Crystal; System; Method; Result
gaseous InF(OH)2; -; PBE0-D3(BJ); "In-F distance (centre to ligand) 1.953 Å; In-O distance (centre to ligand) 1.958 Å; intrinsic atomic orbital charge on the central In 1.52 e; Bader charge on the central In 1.91 e"
gaseous InF(OH)⁻; singlet, anion of: fluoro(hydroxo)indium; ωB97X-D3(BJ); "In-F distance 2.102 Å; In-O distance 2.102 Å; F-In-O angle 91 degrees"
post-reactive complex for InF3 + Si2H6 → In(SiH3)F2 + SiH3F (silylation, gas phase); singlet; ωB97X-D3(BJ); "In-F distance (bond that the reaction breaks) 2.35 Å; In-F Mayer bond order (bond that the reaction breaks) 0.16; Si-Si distance (bond that the reaction breaks) 5.40 Å; Si-Si Mayer bond order (bond that the reaction breaks) 0.00; In-Si distance (bond that the reaction forms) 2.51 Å; In-Si Mayer bond order (bond that the reaction forms) 0.95"
gaseous InF2Br⁻; doublet, anion of: bromodifluoroindium; ωB97X-D3(BJ); "In-F distance (center to ligand) 2.019 Å; In-Br distance 2.583 Å; smallest Br-In-F angle 107 degrees; largest Br-In-F angle 108 degrees; F-In-F angle 105 degrees"
transition state for the gas-phase abstraction reaction InF3 + H → InF2 + HF; doublet path; ωB97X-D3(BJ); "In-F distance (breaking bond) 2.02 Å; In-F Mayer bond order (breaking bond) 0.65; H-F distance (forming bond) 1.65 Å; H-F Mayer bond order (forming bond) 0.20"
InF3 + SiH2 → In(SiH2F)F2 (insertion, gas phase); -; ωB97X-D3(BJ); "In-F distance (broken bond, in the product) 3.39 Å; In-F Mayer bond order (broken bond, in the product) 0.00; In-Si distance (new bond in the product) 2.53 Å; In-Si Mayer bond order (new bond in the product) 0.93; Si-F distance (new bond in the product) 1.60 Å; Si-F Mayer bond order (new bond in the product) 1.09"
reactant complex (RC) for the ligand-exchange reaction InF3 + Si2H6 → InHF2 + SiH3SiH2F in the gas phase; singlet; ωB97X-D3(BJ); "In-F distance (bond that the reaction breaks) 1.96 Å; In-F Mayer bond order (bond that the reaction breaks) 0.74; Si-H distance (bond that the reaction breaks) 1.54 Å; Si-H Mayer bond order (bond that the reaction breaks) 0.71; In-H distance (bond that the reaction forms) 2.02 Å; In-H Mayer bond order (bond that the reaction forms) 0.23"
gaseous InF2(NH2); name: amidodifluoroindium; ωB97X-D3(BJ); "In-F distance (center to ligand) 1.938 Å; In-N distance 1.990 Å; F-In-F angle 112 degrees; F-In-N angle 124 degrees"
gaseous InF(OH); name: fluoro(hydroxo)indium; ωB97X-D3(BJ); "In-F distance 1.961 Å; In-O distance 1.999 Å; F-In-O angle 115 degrees"
first-order saddle point on the gas-phase protolysis pathway from InF3 + HCOOH to In(HCOO)F2 + HF; singlet path; ωB97X-D3(BJ); "In-F distance (breaking bond) 2.30 Å; In-F Mayer bond order (breaking bond) 0.27; H-O distance (breaking bond) 1.66 Å; H-O Mayer bond order (breaking bond) 0.07; In-O distance (forming bond) 2.12 Å; In-O Mayer bond order (forming bond) 0.81"
gaseous InFCl⁺; singlet, cation of: chlorofluoroindium; ωB97X-D3(BJ); "In-F distance 1.852 Å; In-Cl distance 2.185 Å; Cl-In-F angle 180 degrees"